Computed values

Task: estimate the HSE result for Lu on Hf's site next to interstitial Cu in monoclinic HfO2 [P21/c] (charge -1, spin 1/2, about C1 symmetry) (remark: this charge is never the stable one).
Answer: summed spin population Σρ(Cu) 0.26 electrons, summed spin population Σρ(Hf) 0.38 electrons, summed spin population Σρ(Lu) 0.00 electrons and summed spin population Σρ(O) 0.36 electrons